ZnMe2 adsorbed on bare α-Al2O3(0001), coverage 0.73 per nm², reacted: split into ZnCH3 (on O) and CH3 (on Al), 1 Zn-C bond opened; RPBE-D3//r2SCAN+rVV10 (remark: not checked against measurements; other products may be lower); adsorption energy of the reacted state relative to the gas-phase molecule (negative if exothermic) -1.84 eV